SiO2(101) surface (α-cristobalite) bearing 4.9 OH/nm² as single silanols, reaction O-Hf(NEtMe)3* + HCOOH → O-Hf(NEtMe)2(O2CH)* + HNEtMe (co-reactant's ligand exchange; following O-H* + Hf(NEtMe)4 → O-Hf(NEtMe)3* + HNEtMe; the grafted Hf is bonded to one O and one OH of the surface), 1.63 nm² supercell by ωB97M-V//r2SCAN+rVV10 (remark: r2SCAN+rVV10 missed its lab check on barriers; a higher saddle may lie on the way; a lower path may exist; includes a rearrangement after desorption; the saddle may be that of another motion) => effective energy barrier including the desorption step (largest climb from any state to any later state) 0.57 eV